{"formula": "4H-SiC", "case": "initially P63mc, polymorph 2", "xc": "DFT (r2SCAN)", "energy difference ΔE with respect to the R3m phase [meV/atom]": -0.11}